gaseous Y(EtCp) (name: (ethylcyclopentadienyl)yttrium) was studied in CCSD(T)//ωB97X-D3(BJ) (remark: not checked against measurements; a ground state's spin is unsure), where its vertical ionization energy equals 5.63 eV, its IP_ad (cation rearranges during geometry optimization) equals 5.50 eV, its vertical electron affinity equals 0.31 eV and its AEA equals 0.38 eV.
gaseous YCp2Br (name: bromobis(cyclopentadienyl)yttrium) was studied in r²SCAN-D4//ωB97X-D3(BJ) (remark: not checked against measurements), where its vertical ionization energy equals 7.89 eV, its adiabatic ionization potential equals 7.82 eV, its vertical electron affinity equals 0.54 eV, its AEA equals 0.71 eV and its vertical photodetachment energy of the anion equals 0.71 eV.
gaseous PMe2(NEtMe) (name: (ethylmethylamino)dimethylphosphine) was studied in B2GP-PLYP-D3(BJ)//ωB97X-D3(BJ) (remark: not checked against measurements), where its vertical ionization energy equals 8.12 eV and its adiabatic ionization potential equals 6.99 eV.
Within PBE0-D3(BJ)//ωB97X-D3(BJ), gaseous MnCp(CO)2(N2) (name: dicarbonyl(cyclopentadienyl)(dinitrogen)manganese) (remark: not checked against measurements) is found to have a vertical ionization energy of 7.41 eV and a vertical electron detachment energy of the weakly bound anionic fragment complex of 1.64 eV.
Within ωB97M-V//ωB97X-D3(BJ), gaseous Co(CO)2(NO)(PMe3) (name: dicarbonyl(nitrosyl)(trimethylphosphine)cobalt) (remark: not checked against measurements; spin-contaminated) is found to have a vertical ionization energy of 7.26 eV, an adiabatic ionization potential of 6.72 eV, an AEA of 0.50 eV and a vertical photodetachment energy of the anion of 1.20 eV.
Within r²SCAN-D4//ωB97X-D3(BJ), gaseous Pt(CO)3(PMe3) (name: tricarbonyl(trimethylphosphine)platinum) (remark: not checked against measurements) is found to have a vertical ionization energy of 7.69 eV, an adiabatic ionization potential of 7.16 eV, an AEA to a weakly bound anionic complex of fragments of 0.64 eV and a vertical electron detachment energy of the weakly bound anionic fragment complex of 1.77 eV.
gaseous P(NHMe)3 (name: tris(methylamino)phosphine) was studied in ωB97M-V//ωB97X-D3(BJ) (remark: not checked against measurements), where its vertical ionization energy equals 7.92 eV and its adiabatic ionization potential equals 7.12 eV.
Within CCSD(T)//ωB97X-D3(BJ), gaseous InMe(OSiMe3) (name: methyl(trimethylsiloxo)indium) (remark: not checked against measurements) is found to have a vertical ionization energy of 7.50 eV, an adiabatic ionization potential of 6.45 eV, a vertical electron affinity of 1.57 eV, an AEA of 2.02 eV and a vertical photodetachment energy of the anion of 2.35 eV.
Within ωB97M-V//ωB97X-D3(BJ), gaseous La(SiMe3)Cl2 (name: dichloro(trimethylsilyl)lanthanum) (remark: not checked against measurements) is found to have a vertical ionization energy of 7.71 eV, an adiabatic ionization potential of 6.94 eV, a vertical electron affinity of 0.68 eV, an adiabatic electron affinity including structural rearrangement of the anion of 1.14 eV and a vertical detachment energy of the isomerized anion of 1.43 eV.
gaseous TeMe(OSiMe3) (name: methyl(trimethylsiloxo)tellurium) was studied in PBE0-D3(BJ)//ωB97X-D3(BJ) (remark: not checked against measurements), where its vertical ionization energy equals 7.73 eV, its adiabatic ionization potential equals 7.38 eV, its AEA equals 0.87 eV and its vertical photodetachment energy of the anion equals 2.17 eV.
gaseous La(NMe2)2(OH) (name: bis(dimethylamido)(hydroxo)lanthanum) was studied in PBE0-D3(BJ)//ωB97X-D3(BJ) (remark: not checked against measurements), where its vertical ionization energy equals 6.88 eV, its adiabatic ionization potential equals 6.40 eV, its vertical electron affinity equals 0.26 eV, its AEA equals 0.41 eV and its vertical photodetachment energy of the anion equals 0.53 eV.
Within CCSD(T)//ωB97X-D3(BJ), gaseous GaPhCl2 (name: dichloro(phenyl)gallium) (remark: not checked against measurements) is found to have a vertical ionization energy of 9.76 eV, an adiabatic ionization potential of 9.43 eV, a vertical electron affinity of 0.28 eV, an AEA of 1.27 eV and a vertical photodetachment energy of the anion of 2.48 eV.
gaseous CoCp(PMe3) (name: (cyclopentadienyl)(trimethylphosphine)cobalt) was studied in PBE0-D3(BJ)//ωB97X-D3(BJ) (remark: not checked against measurements), where its vertical ionization energy equals 5.88 eV and its adiabatic ionization potential equals 5.71 eV.
gaseous Mo(NtBu)Cl (name: (tert-butylimido)chloromolybdenum) was studied in CCSD(T)//ωB97X-D3(BJ) (remark: not checked against measurements; spin-contaminated), where its vertical ionization energy equals 7.94 eV.
gaseous NiMe2(tmeda) (name: dimethyl(tetramethylethylenediamine)nickel) was studied in r²SCAN-D4//ωB97X-D3(BJ) (remark: not checked against measurements), where its vertical ionization energy equals 5.79 eV, its adiabatic ionization potential equals 5.63 eV, its AEA to a weakly bound anionic complex of fragments equals -0.30 eV and its vertical electron detachment energy of the weakly bound anionic fragment complex equals 1.77 eV.
Within B2GP-PLYP-D3(BJ)//ωB97X-D3(BJ), gaseous Cr(CO)4(OH2) (name: aquatetracarbonylchromium) (remark: not checked against measurements; the double hybrid and the other functionals disagree; this method's vertical and adiabatic electronic energies are in an impossible order, so at least one is poor) is found to have a vertical ionization energy of 8.38 eV.